Computed values

r2SCAN+rVV10 predicts that a neutral S atom on Ge's site in Ge(001) surface with a 2×1 surface unit cell and H termination (1.28 nm² cell) has a mean length of the S atom's bonds to the host (in the second atomic layer) of 2.36 Å, a mean length of the S atom's bonds to the host (in the fourth atomic layer (between the dimer rows)) of 2.40 Å, a mean length of the S atom's bonds to the host (in the fourth atomic layer (under a dimer row)) of 2.49 Å, a mean length of the S atom's bonds to the host (in the sixth atomic layer) of 2.53 Å, a mean length of the S atom's bonds to the host (in the ninth atomic layer) of 2.53 Å and a mean length of the S atom's bonds to the host (in the top atomic layer, without that site's H) of 2.41 Å.